Simulation summary

When an O vacancy in amorphous In-Sn oxide (In:Sn = 5:1) (mean over sites, Fermi level at the conduction band minimum, against ½O2) is calculated with DD-PBE0 (remark: a learned potential made the glass; not checked against measurements), the ΔE_f (charge +2) is 2.11 eV. We ran DFT-r2SCAN on silver at the coincidence-lattice interface of ruthenium (0001) with the titanium-terminated (111) face of TiN (area per solute 1.01 nm², supercell with 16:13 surface cells, rotation angle 13.9°, in-plane strains in TiN of 0.3% and 0.3%) (remark: this method missed its lab check; an idealized interface, with no sites tried inside the TiN; the conductor would break within itself first) and found that its Rice-Wang change in cleavage work per impurity atom (negative when embrittling), impurity left on the TiN side of the cleaved interface is -1.43 eV and its change in work of separation per unit area, solute on the TiN fracture surface is -0.23 J m-2. When the band of the bend of SiH bonded to three Si (8 modes per cell) at the reacting site after the step BCl3(g) → BCl2* + Cl* (at two bonded surface atoms (bare Si and bare Si)) on H-terminated Si(110) (apart from the reaction site) (lateral cell size 1.3 nm²) is calculated with DFT-PBEsol (remark: not checked against measurements; the product may have lower forms), the I_IR per cell (E ⊥ surface) is 3.9 km/mol. When the intermediate in the aqueous cleavage of the Si-Cl bond of Si(SiH3)3-Cl (a cluster model of silicon after a halogen's etch) by HF2⁻ (3 further explicit waters, etchant at 1 mol/L, associative path; at this point: adduct) is calculated with B3LYP-D4/C-PCM, the interatomic distance r(Si-Cl) for the bond to the departing group is 2.722 Å, the Si-F bond length (entering group) is 1.730 Å and the angle between the newly bound group and the leaving group at the reaction center is 180 deg. We ran r²SCAN+rVV10 + harmonic transition-state theory on rescaled r²SCAN geometries and vibrations on S migration by the interstitial mechanism in IrSi [Pnma] (on the way S takes a site of Si and pushes that atom out, in the fastest direction, along [001], under 1 bar of S2, as if the solution stayed dilute and no compound formed) (remark: not checked against measurements; one saddle of the network is mostly a move of host atoms, with an assumed prefactor) and found that its log₁₀[Φ/(atoms m⁻¹ s⁻¹)] at 100 °C is -37.5, its log₁₀[Φ/(atoms m⁻¹ s⁻¹)] at 400 °C is -13.1 and its log₁₀[Φ/(atoms m⁻¹ s⁻¹)] at 800 °C is -1.7. We ran LAK on r²SCAN geometries on Te-doped InAlP2 (P4̅m2), 6.25% Te_P, 1.4×10²¹ cm⁻³ (ordered alloy, periodically repeated neutral dopants, lattice constants fixed at the undoped r2SCAN values, no SOC) (remark: not checked against measurements; the sampled k-points may miss some valleys) and found that its E_F relative to the CB edge is 0.360 eV. When Bi substituting for Ta in amorphous Ru37Ta37N26 (avg. over sites) is calculated with RPBE on r²SCAN geometries (remark: not checked against measurements; a learned potential made the glass; only 2 sites gave a value), the substitutional defect formation energy (bulk Bi and bulk Ta reservoirs) is 3.15 eV. We ran optB88-vdW//rev-vdW-DF2 on Si3H8* + Br* → SiH3SiH2SiH2* + HBr* at the Si-terminated (110) facet of Mo3Si with 7.4 Br per nm² already preadsorbed (simulation cell of 1.35 nm² in the surface plane) (remark: the same calculation in rev-vdW-DF2 missed its lab check on clean surfaces' barriers; the barrier may be too high, as the path starts above the reactants' lowest state; the layer rearranges into a higher form than its reference, and a lower one may exist; it binds differently on the clean surface) and found that its E_TS(covered) − E_TS(clean), both relative to the gas phase is 3.79 eV. We ran DFT-r2SCAN on O-site C next to Zr-site Mg (CO–MgZr) in monoclinic zirconia [P21/c, No. 14] (charge -2, at a 3-fold site of O, C1 symmetry, atom: the defect's C, with 1 O and 3 Zr as neighbours) and found that its Einstein wavenumber ν̃_E in the stiffest direction with the remaining atoms held fixed is 744 cm^-1, its second-highest vibrational wavenumber from the single-atom partial Hessian (all other atoms frozen) is 480 cm^-1 and its Einstein-oscillator wavenumber ν̃_E for one atom vibrating along its axis of smallest force constant in an otherwise rigid lattice is 450 cm^-1. When an O atom (neighbours Zn at 1.96 Å (which has 4 O), Zn at 1.98 Å (4 O), Zn at 2.06 Å (5 O), In at 2.23 Å (6 O)) in indium zinc oxide (amorphous, 1 In per 5 Zn) (quenched sample no. 3, free of defects) is calculated with r²SCAN ΔSCF (remark: not checked against measurements; a learned potential made the glass), the O 1s XPS binding energy shift vs. the mean over O atoms in the defect-free film is -0.22 eV. When Rh(acac)(cod) adsorbed on Rh(211) precovered with 7.9 NH per nm² (1.78 nm² cell, acac: acetylacetonate, cod: 1,5-cyclooctadiene) is calculated with r²SCAN+rVV10//rev-vdW-DF2 (remark: the same calculation in rev-vdW-DF2 missed its lab check on clean surfaces; the slab's lower magnetic state isn't used; it binds differently on the clean surface), the change in adsorption energy relative to the clean surface (positive = weaker binding) is 2.63 eV. When the reaction CoCp2 → Co(C5H5)* + C5H5* (dissociative adsorption) on bare Ru(0001) (1.01 nm² cell) is calculated with RPBE//r²SCAN+rVV10 (remark: r2SCAN+rVV10 missed its lab check on barriers; a lower path may exist; its electronic state is in doubt; the saddle may be that of another motion), the reverse reaction barrier is 2.31 eV.